A C atom (in CF2O; bonded to 2 F and O, and to O of the surface) of reacted COF2 (turned into CHF2O2 (with OH from the slab, on Si)) on α-cristobalite SiO2(101) with 4.9 single silanols per nm² (coverage 0.61 per nm²) was studied in PBEsol ΔSCF on r2SCAN+rVV10 geometries (remark: its lab check passed, but had no case like this; other products may be lower), where its C 1s XPS peak position on a binding-energy scale zeroed at the adsorbate-free surface's vacuum level and calibrated with one measured line equals 298.28 eV.
A C atom (bonded to F and 2 C, and to Cu of the surface; one of 2 alike) of intact adsorbed hexafluorobutadiene on bare Cu(111) (coverage 1.14 per nm²) was studied in r2SCAN ΔSCF on r2SCAN+rVV10 geometries (remark: its lab check passed, but had no case like this), where its BE(C 1s) relative to the Fermi edge with single-line experimental calibration equals 286.25 eV.